Simulation summary

Within rigid-ion Morse (force field), MgSnO3 [#155] is found to have a V/N of 11.4 Å³/atom. Within SCAN+rVV10, CoAl2 [#225] is found to have a density of states within about 0.2 eV of the Fermi energy of 0.584 states/eV per atom and an average Fermi velocity of 6.028 10⁵ m/s. Within DFT-HSE06, B11 TiAg [P4/nmm] (+1.2% shear strain between [100] and [001]) (remark: without LO-TO splitting) is found to have a highest Γ-point phonon frequency of 318 cm⁻¹. Within DFT-PBEsol, ordered Ga0.75Al0.25P0.5As0.5 [#160] ((11-20) biaxial strain, ε = +1%) (remark: doubtful) is found to have a static relative permittivity of 13.5. Within DFT-r2SCAN, LaPt2Ge2 [#139] is found to have a V/N of 19.7 Å³/atom. Within r²SCAN+rVV10, SrS4 [#10] (remark: doubtful) is found to have a density of states within about 0.2 eV of the Fermi energy of 0.419 states/eV per atom. Within DFT (LDA), CdI2-type SiS2 (+1% [11-20] uniaxial strain, lateral dimensions fixed) is found to have a calculated electronic band gap of 1.17 eV. Within r²SCAN0, Sn3ZnO4 [Amm2] is found to have a calculated electronic band gap of 2.24 eV. Within MACE-MPA-0 (machine-learned potential), MnCo5Sb [#123] is found to have a ΔEf of 0.13 eV per atom. Ba2ZnAsP [#46] was studied in WC, where its ΔEf equals -0.94 eV per atom. PtNi2Si4 [R-3m] was studied in GFN1-xTB (tight binding), where its second-order elastic constant C44 equals 29.55 GPa, its ν (Hill average) equals 0.353, its longitudinal sound velocity vl (polycrystalline) equals 4.302 km/s, its S-wave velocity of the polycrystalline material equals 2.050 km/s and its Debye temperature from elastic wave velocities equals 276.7 K. Within DFT-PBEsol, Cu3Si2 [#12] is found to have a mean bond length between the Si site and its 12 nearest neighbours of 2.620 angstrom.